LiSc2O3 in C2/m / DFT (r2SCAN) / bulk elastic modulus 151 GPa
monoclinic Ba2CoO4 in P2_1/c, no. 14 / r2SCAN+U / energy of the FM state above the lowest magnetic order (collinear or noncollinear) 9 meV per magnetic atom
monoclinic LuSb24As7S48 in Cm, no. 8 / r2SCAN+D4 / shear modulus G 15 GPa / elastic modulus (E) 38 GPa
orthorhombic Y3Ni6Si5 in Immm, no. 71 / DFT (r2SCAN) / bulk elastic modulus 143 GPa